Computed values

DFT-r2SCAN run on CrBiO4 [C2/c] finished: density = 7.136 g/cm³, mean nearest-neighbour distance = 1.823 Å, cell parameter a = 7.190 Å, unit cell dimension b = 11.70 Å, unit cell dimension c = 5.082 Å, angle between the a and c axes of the conventional cell = 134.9 degrees
DFT-r2SCAN run on CaScCuTe3 [P21/m, no. 11] finished: density = 5.356 g/cm³, mean nearest-neighbour distance = 2.830 Å, cell parameter a = 8.361 Å, unit cell dimension b = 4.154 Å, unit cell dimension c = 9.756 Å, angle between the a and c axes of the conventional cell = 103.5 degrees